Calculated properties

Q: What does DFT (r2SCAN) give for the Ga vacancy near the interface between Al2O3 and Ga-terminated GaAs(001) (0.1 Å into the GaAs from interface 1, the upper cation-terminated (001) face of GaAs against Al2O3, at a site bonded to 2 As + 3 O, Fermi level at the VBM of GaAs, against α-Ga) (remark: one site in one model; includes a wider rearrangement of the stack; not converged with the cell's size; not checked against measurements)?
A: The formation energy (charge 0) is 3.12 eV, the formation energy (charge -2) is 3.46 eV and the formation energy (charge -3) is 3.84 eV.

Q: What does r²SCAN+rVV10 give for the reaction Si-C + H2 → Si-H + H-C of one molecule with one Si-C bond in a-SiCN:H (21 at.% H, Si46N32C26H28) (at one 1.96 Å bond picked as typical, with the attacked Si bonded to 3 N and 1 C, and the leaving C to 4 Si at angles of 111°, 122° and 127° to the bond) (remark: the glass is a bond-switching model; this glass's gap and easiest reactions may be those of defects)?
A: The zero-point correction to the energy of the molecule beside the bond before it reacts (relative to the free gas and the empty glass) is 0.11 eV and the zero-point correction to the reaction energy (from the free gas and the empty glass) is 0.32 eV.

Q: What does r²SCAN on HSE06 geometries give for Al on Mg's site next to a vacancy of Mg in MgO (Fm-3m) (charge 0, spin 1/2, about Cs symmetry, nucleus: Mg with 6 O at 2.04 to 2.14 Å, 2.14 Å from the atom with the most spin, mean of 2 alike) (remark: HSE06, which gave the structure, may spread the hole too far; its structure isn't quite that of the measured centre)?
A: The quadrupole coupling eQVzz/h of ²⁵Mg is -2.77 MHz and the net spin on the atom (in its Voronoi cell) is -0.005 electrons.

Q: What does rev-vdW-DF2 give for O/Ti(0001) (1.9 O atoms/nm², most stable site) (remark: magnetic, but relaxed without spin)?
A: The largest displacement of a host atom is 0.16 Å and the strain energy of the host lattice is 0.09 eV.

Task: estimate the PBEsol on r²SCAN geometries result for Ti-site Hf in Ru-Ti compound RuTi (Pm-3m) (remark: not checked against measurements).
Answer: solution energy (against bulk Hf and bulk Ti) 0.28 eV

Q: What does hybrid DFT (HSE06) give for Zr-site Ni in monoclinic zirconia (charge -2, spin 1, about C1 symmetry, nucleus: O with 3 Zr at 2.11 to 2.22 Å and 1 Ni at 2.31 Å, 2.31 Å from the atom with the most spin)?
A: The isotropic ¹⁷O hyperfine coupling a is -10.7 MHz, the axial ¹⁷O hyperfine coupling b (A∥ = a + 2b) is -2.40 MHz, the quadrupole coupling eQVzz/h of ¹⁷O is -0.77 MHz, the field-gradient asymmetry η is 0.45, the net spin on the atom (in its Voronoi cell) is 0.021 electrons and the net s spin on the atom (in its PAW sphere) is 0.002 electrons.

Task: estimate the DFT (r2SCAN) result for an O atom (bonded to 3 In and 1 Zn at 1.98 to 2.39 Å) in amorphous In-Zn-O with In:Zn = 5:1 (defect-free, quenched sample 3) (remark: such values missed their lab check; a learned potential made the glass).
Answer: quadrupole coupling C_Q of ¹⁷O 1.63 MHz and field-gradient asymmetry η 0.30

Q: What does r²SCAN+rVV10//rev-vdW-DF2 give for the reaction Rh(acac)(cod)* + O* → Rh(cyclo[CCH2CH2CHCHCH2CH2CH])(acac)* + OH* on Rh(211) (acac: acetylacetonate, cod: 1,5-cyclooctadiene) (remark: this method puts whole depositions too far uphill; an adsorbate's ring lies on the surface, and has nearly left its metal; the slab's lower magnetic state isn't used)?
A: The reaction energy (each species adsorbed separately) is -0.58 eV.

Task: estimate the transition-state theory on rev-vdW-DF2//r²SCAN+rVV10 result for the etch step (*Ge)2(*GeH)GeCl + HCl(g) → (*Ge)(*GeH)GeCl2 + *GeH (HCl breaking the Ge-Ge back bond) on hydrogen-passivated Ge(100)-2×1 surface with one hydrogen atom on each dimer atom (1.28 nm² cell) (remark: r2SCAN+rVV10 missed its lab check on barriers).
Answer: log10 of the rate of crossing the barrier in s⁻¹ (from the gas at 1 Torr, per free site, 25 °C) -15.4, log10 of the rate of crossing the barrier in s⁻¹ (from the gas at 1 Torr, per free site, 250 °C) -7.6, log10 of the rate of crossing the barrier in s⁻¹ (from the gas at 1 Torr, per free site, 600 °C) -3.3, log10 of the rate constant of crossing the barrier in s⁻¹ (from the adsorbed state, 25 °C) -10.6, log10 of the rate constant of crossing the barrier in s⁻¹ (from the adsorbed state, 250 °C) -0.8 and log10 of the rate constant of crossing the barrier in s⁻¹ (from the adsorbed state, 600 °C) 4.5

Q: What does PBEsol ΔSCF on HSE06 geometries give for a Si atom (bonded to 4 Si at 2.31 to 2.35 Å; 4.0 Å from the defect's centre; 4.2 Å into the Si from the interface) at a Si vacancy (charge -1; spin moment 1 μB; 0.9 Å into the Si from the interface) in a stack of SiO2/Si(111) interface (remark: atoms' shifts narrowly missed their lab check; one small model of the interface; the carrier is trapped on other atoms nearby; the frozen core made Si's shifts 12% too large in test molecules)?
A: The final-state (screening) part of the Si 2p shift (relative to the mean line inside the Si without the defect) is 0.03 eV.

Task: estimate the HSE06 on r²SCAN geometries result for an In atom (with a share of the trapped electrons; neighbours O at 2.08, 2.08, 2.19 and 2.25 Å; nearest metal In at 2.88 Å; 1.7 Å from the defect) at an O vacancy (charge 0; the missing O was bonded to 4 In; nearest metals In at 1.7 Å, In at 2.2 Å, In at 2.3 Å, In at 2.6 Å and In at 3.8 Å) in In2O3 with an amorphous structure (remark: such values missed their lab check, which had only other elements; a learned potential made the glass; it may ionize in a larger cell; includes a lasting rearrangement of the glass; the sign means little, as η is near 1).
Answer: quadrupole coupling C_Q of ¹¹⁵In -188 MHz and field-gradient asymmetry η 0.93

Task: estimate the DD-PBE0 on HSE06 geometries result for Al-site Zr complexed with Al-site Si in alpha-alumina (R-3c) (charge +1, spin 1/2, about C1 symmetry, nucleus: Al with 6 O at 1.83 to 2.03 Å, 3.53 Å from the atom with the most spin) (remark: this charge is never the stable one).
Answer: quadrupole coupling eQVzz/h of ²⁷Al -7.28 MHz and net spin on the atom (in its Voronoi cell) 0.005 electrons

Q: What does ωB97M-V//ωB97X-D3(BJ) give for the gas-phase silylation MoH2(EtCp)2 + SiH4 → MoH2(EtCp)(SiH3) + EtCpH (EtCpH: 1-ethylcyclopentadiene) (remark: not checked against measurements; an atom bridges the metal and another atom in the product)?
A: The reaction enthalpy at 298 K is 252.5 kJ/mol, the Gibbs energy of reaction at 100 °C and 1 bar is 222.5 kJ/mol, the Gibbs energy of reaction at 200 °C and 1 bar is 214.2 kJ/mol, the Gibbs energy of reaction at 300 °C and 1 bar is 205.8 kJ/mol and the Gibbs energy of reaction at 400 °C and 1 bar is 197.3 kJ/mol.

Task: estimate the HSE06-D3(BJ)//r²SCAN+rVV10 with a CCSD(T) cluster correction result for the etch step (*O)SiF3 + HF(g) → *OH + SiF4(g) (HF breaking the last Si-O back bond; once the site has reacted with 3 HF) on siloxane-terminated α-quartz SiO2(0001), bare (1.44 nm² cell) (remark: not checked against measurements).
Answer: adsorption energy before reaction (negative if bound) -0.20 eV, reaction energy (from the separated reactants to the separated products) -0.13 eV, reaction energy (from the separated reactants to the adsorbed products, before desorption) -0.43 eV and desorption energy of the gaseous product 0.30 eV

Q: What does r²SCAN+rVV10 give for a gain peak (mostly the antisymmetric C-H stretch of CH3 bonded to Si) in the infrared difference spectrum (after less before, reacting groups only, field normal to the surface, 20 cm-1 line width) of the step SiMe3(NMe2) → SiMe3* + NMe2* on ruthenium(0001) carrying a quarter monolayer of oxygen in hcp hollows, (2×2) (1.0 nm² cell) (remark: such values missed their lab check in r2SCAN+rVV10; the product may have lower forms)?
A: The harmonic wavenumber is 3089 cm-1.

Q: What does HSE06 ΔSCF give for an In atom (bonded to 5 O at 2.11 to 2.34 Å; 2.8 Å from the defect's centre; 3.4 Å into the amorphous In2O3 from the interface) at an O vacancy with 2 N in place of 2 O beside it (charge +5; spin moment 1 μB; 0.7 Å into the amorphous In2O3 from the interface) in a stack of amorphous HfO2/amorphous In2O3 heterostructure (remark: atoms' shifts narrowly missed their lab check; one small model of the interface; the mean of any spin-split line; includes a wider rearrangement of the stack; an unsure alignment; atoms move off their sites; the defect has rebonded away from its first site)?
A: The core-level In 3d binding-energy shift (relative to the mean line inside the amorphous In2O3 without the defect) is 0.83 eV.

Task: estimate the rev-vdW-DF2 result for the reaction AlCpI* → Al(Cp)* + I* on Al/Cu-terminated η2-CuAl(001) (axes b < c < a).
Answer: Al-I distance in the transition state (breaking bond) 4.69 Å, magnitude of the transition state's imaginary frequency (rigid slab) 7 cm-1, net Bader charge on the adsorbate in the transition state -1.34 e and zero-point correction to the forward barrier -0.09 eV

Q: What does DFT (r2SCAN) give for substitutional Ga on an Al site near the amorphous Al2O3/amorphous In3GaZn2O8 interface (1.2 Å into the amorphous Al2O3 from interface 2, at a site bonded to 4 O, Fermi level at the VBM of amorphous In3GaZn2O8, against α-Ga and fcc Al) (remark: one site in one model; not checked against measurements)?
A: The formation energy (charge 0) is 2.89 eV.

Q: What does DFT (r2SCAN) give for N on As's site next to a vacancy of Ga in zinc-blende GaAs (F-43m) (charge -3, C3v symmetry, local vibrational mode: the 2nd highest of 2)?
A: The share of the mode's kinetic energy (on the defect's N) is 0.38, the share of the mode's kinetic energy (on a Ga 1.93 Å from the defect's N, the highest in share of 3 such) is 0.18, the share of the mode's kinetic energy (on a Ga 1.93 Å from the defect's N, the 2nd highest in share of 3 such) is 0.18, the share of the mode's kinetic energy (on a Ga 1.93 Å from the defect's N, the 3rd highest in share of 3 such) is 0.18 and the angle of the motion from a ⟨111⟩ direction (for the defect's N) is 0 degrees.

Task: estimate the rev-vdW-DF2 result for the reaction Al(CH3)2Cl* → Al(CH3)Cl* + CH3* on Al/Rh-terminated RhAl(110) precovered with 5.9 Cl per nm² (1.01 nm² cell) (remark: this method missed its lab check on clean surfaces' barriers; the barrier may be too high, as the path starts above the reactants' lowest state; the layer rearranges into a higher form than its reference, and a lower one may exist).
Answer: energy of the transition state relative to the gas-phase reactant -0.64 eV and energy of the transition state less that on the clean surface, both relative to the gas 0.98 eV

Q: What does RPBE on rescaled r²SCAN geometries give for P migration by the interstitial mechanism in IrSi (Pnma) (at rest P takes a site of Si and pushes that atom out) (remark: not checked against measurements; the lowest interstitial has a host atom off its site, which may take a high barrier to reach; in the undisturbed crystal it would dissolve less, bind to vacancies more strongly and perhaps move faster; one hop wasn't confirmed by a DFT saddle, so a barrier may be higher)?
A: The migration barrier for diffusion along [010] (without zero-point energy) is 1.10 eV and the migration barrier for diffusion along [010] (with zero-point energy from r2SCAN) is 1.08 eV.

Task: estimate the DFT (r2SCAN) result for a Ga atom (bonded to 4 O; 2.40 Å from the defect) at interstitial H (charge +1; as a hydroxyl; nearest metals Ga at 2.4 Å, Zn at 2.4 Å, Ga at 2.9 Å, Zn at 3.0 Å and In at 3.3 Å) in non-crystalline In–Ga–Zn oxide with [In]:[Ga]:[Zn] = 2:1:2 (remark: not checked against measurements; a learned potential made the glass; without the cell's charged background, about 0.2 eV higher per unit of positive charge; with the core hole its sign may differ).
Answer: initial-state Ga 1s binding-energy shift (relative to its element's mean in the defect-free film) 0.24 eV and initial-state Ga 1s binding-energy shift (relative to the same atom without the defect) 0.14 eV

Q: What does ωB97M-V//ωB97X-D3(BJ) give for the gas-phase insertion MoCp2Cl2 + SiCl2 → Mo(SiCl3)Cp2Cl (remark: this method missed its lab check on transition metals' reaction enthalpies)?
A: The reaction enthalpy at 298 K is -249.5 kJ/mol, the Gibbs energy of reaction at 100 °C and 1 bar is -174.9 kJ/mol, the Gibbs energy of reaction at 200 °C and 1 bar is -154.5 kJ/mol, the Gibbs energy of reaction at 300 °C and 1 bar is -134.2 kJ/mol and the Gibbs energy of reaction at 400 °C and 1 bar is -114.0 kJ/mol.

Q: What does DFT (r2SCAN) give for GaSb (F-43m) with O on 3.12% of the Sb sites (5.5×10²⁰ cm⁻³) (periodic array of neutral dopants, at the undoped r2SCAN+rVV10 lattice, site symmetry 3m, no spin-orbit coupling) (remark: not checked against measurements; another form is close in energy, and other methods may prefer it; its carriers are neither clearly free nor bound)?
A: The energy of the conduction valley at L relative to the band edge (undoped host) is 0.194 eV and the energy of the conduction valley at 0.81 of the way from Γ to X relative to the band edge (undoped host) is 0.557 eV.

Q: What does RPBE give for diffusion of the pair of substitutional B and a vacancy on Si sites along the (101) twin boundary in C54 TiSi2 (with a the shortest axis and c the longest) (remark: not checked against measurements)?
A: The migration barrier (along [010]) is 1.77 eV, the migration barrier (along [-101]) is 1.48 eV, the migration barrier in the easiest direction minus the bulk's is 0.61 eV and the migration barrier in the easiest direction minus the bulk's, plus the segregation energy is -0.76 eV.

Q: What does LAK on r²SCAN geometries give for an O atom (bonded to 1 In and 2 Ga; 3.39 Å from the defect) (the higher in coupling of 2 such) at interstitial H (charge -1; as a hydroxyl; nearest metals Ga at 2.6 Å, Ga at 2.6 Å, Ga at 2.7 Å, Ga at 2.8 Å and Ga at 3.0 Å) in amorphous In-Ga-O with In:Ga = 1:5 (remark: such values missed their lab check; a learned potential made the glass; metals trap two of the electrons, and in HSE06 such forms are almost never as stable as charge +1; includes a lasting rearrangement of the glass)?
A: The quadrupole coupling C_Q of ¹⁷O is 4.19 MHz.

Q: What does LAK on r²SCAN geometries give for an O atom (bonded to 1 In and 2 Ga; 3.41 Å from the defect) at interstitial H (charge -1; as H on metal; nearest metals In at 1.7 Å, In at 2.3 Å, Ga at 3.0 Å, In at 3.1 Å and Ga at 3.1 Å) in amorphous In-Ga-O with In:Ga = 1:2 (remark: such values missed their lab check; a learned potential made the glass; usually not the lowest form at this charge)?
A: The quadrupole coupling C_Q of ¹⁷O is 5.67 MHz.

Q: What does DFT (r2SCAN) give for an In atom (bonded to 5 O; to 6 O without the defect; 2.46 Å from the defect) at an O vacancy holding one H (charge +1; as H on metal; the missing O was bonded to 2 In and 2 Zn; nearest metals Zn at 1.7 Å, Zn at 1.8 Å, In at 2.5 Å, In at 2.7 Å and Zn at 3.6 Å) in amorphous In-Ga-Zn oxide (In:Ga:Zn = 3:1:1) (remark: not checked against measurements; a learned potential made the glass; without the cell's charged background, about 0.2 eV higher per unit of positive charge; with the core hole its sign may differ)?
A: The initial-state In 1s binding-energy shift (relative to its element's mean in the defect-free film) is 0.28 eV and the initial-state In 1s binding-energy shift (relative to the same atom without the defect) is 0.42 eV.

Task: estimate the BEEF-vdW + harmonic transition-state theory on rescaled rev-vdW-DF2 geometries and vibrations result for inward diffusion of C at the Ni/Si-terminated NiSi(010) surface (axes b < a < c, 1.7 C atoms/nm², from its most stable site up to 2.15 Å deep to that 2.15 to 4.3 Å deep) (remark: not checked against measurements; a host atom moved far off its site; the saddle leads to a state with a displaced host atom).
Answer: log10 of the rate constant in s⁻¹ (200 °C) -4.4, log10 of the rate constant in s⁻¹ (300 °C) -1.4 and log10 of the rate constant in s⁻¹ (400 °C) 0.7

Task: estimate the hybrid DFT (HSE06) result for an In vacancy near the interface of pseudomorphic In0.5Ga0.5As on InP(001) (3.7 Å into the InP from interface 1, at a site bonded to 4 P, Fermi level at the VBM of In0.5Ga0.5As, against tetragonal In) (remark: one site in one model; a hybrid's energy for a metal is a doubtful reference; not checked against measurements).
Answer: formation energy (charge -2) 4.96 eV and formation energy (charge -3) 5.45 eV

Task: estimate the r²SCAN molecular dynamics result for the recoil ejection of HfCl2 from the surface of amorphous HfO2 with 6.7 OH per 100 Å², then with 3.3 OH per 100 Å² replaced by Cl (kick along the outward normal to the group HfCl2 as a whole with ligands that it shared with its neighbours, which has 5 Hf-O and 2 Cl-Hf bonds to the surface and whose Hf lies 3.39 Å below the highest atom, 1.19 nm² cell at 0 K, one trajectory after a recoil of 19.18 eV, the departing fragment being the kicked atoms with any ligands that hung on them, less any that have broken away) (remark: may be off, as the trajectory didn't conserve energy well; a learned potential made the glass).
Answer: greatest force pulling the departing fragment back 8.75 eV/Å and rise of the departing fragment at the greatest force 0.66 Å

Q: What does ωB97M-V/SMD//B3LYP-D4 give for the silicon nitride wet-etch step in which aqueous HF with H3PO4 breaks the Si-N bond of the model cluster Si(NH2)3-NHSiH3 (3 further explicit waters, etchant at 1 mol/L, its parts already together, an alternative to the lowest path found, associative path) (remark: this method missed its lab check; the vibrations don't confirm a saddle; ωB97M-V's Si-N barriers are far below those from measured etch rates)?
A: The Gibbs energy barrier at 25 °C (largest rise from the reactants or any minimum reached first) is 50.7 kJ/mol.